Task: estimate the rev-vdW-DF2 result for an ordered monolayer of the amine C8H19N (R-NH2 → RNH2*, R = octyl) on bare Cu(111) (4.55 molecules per nm², 1 per cell) (remark: this kind of calculation missed its lab check; such changes were mostly too negative).
Answer: work function shift ΔΦ on coating -2.81 eV

Q: What does r2SCAN+rVV10 on rev-vdW-DF2 geometries give for an ordered monolayer of the phosphonic acid C2H7O3P (R-PO(OH)2 → RPO3H* + H*, R = ethyl, H* on a surface anion) on clean monoclinic HfO$_{2}$($\bar{1}$11) (2.29 molecules per nm², 1 per cell) (remark: this kind of calculation missed its lab check; such changes were mostly too negative; protons moved, so the layer isn't quite the equation's product)?
A: The work function change upon coating (vacuum level shift, no band bending) is -1.37 eV.

Q: What does rev-vdW-DF2 give for an ordered monolayer of the alcohol C8H18O (R-OH → RO* + ½ H2, R = octyl) on bare W(110) (4.04 molecules per nm², 2 per cell) (remark: this kind of calculation missed its lab check; such changes were mostly too negative)?
A: The work function shift ΔΦ on coating is -2.22 eV.

Task: estimate the BEEF-vdW on rev-vdW-DF2 geometries result for an ordered monolayer of the thiol C6H6S (R-SH → RS* + H*, R = phenyl, H* on a surface anion) on bare α-Al2O3(0001) (3.41 molecules per nm², 2 per cell) (remark: this kind of calculation missed its lab check; such changes were mostly too negative).
Answer: work function change upon coating (vacuum level shift, no band bending) 0.07 eV